Simulation summary

## LiTi2V2O6 (No. 12), element: Li
derived from the filling of voids (a learned potential's choice of filling) results
specific capacity Q at full Li insertion: 87 mAh/g